Simulation summary

When LaNi2Ga3 (Cmcm) is calculated with DFT-r2SCAN, the interband imaginary permittivity ε″ at 0.5 eV is 62, the interband imaginary permittivity ε″ at 0.75 eV is 35, the interband imaginary permittivity ε″ at 1 eV is 30, the interband imaginary permittivity ε″ at 1.25 eV is 29, the interband imaginary permittivity ε″ at 1.5 eV is 22 and the interband imaginary permittivity ε″ at 2 eV is 20. We ran DFT-r2SCAN on Pd6Cu5Ge (Cmmm) and found that its density of states at the Fermi level is 0.19 per eV per atom. When Fe4OF6 (P4_2/nmc) is calculated with r²SCAN+U, the distance between the nearest iron and oxygen atoms is 2.03 Å and the distance between the nearest iron and fluorine atoms is 2.12 Å. When Pd8SnP2 (C2/m) is calculated with DFT-r2SCAN, the elastic modulus c11 is 244 GPa, the elastic modulus c12 is 121 GPa, the elastic modulus c13 is 135 GPa, the elastic modulus c22 is 259 GPa, the elastic modulus c23 is 139 GPa and the elastic modulus c33 is 221 GPa.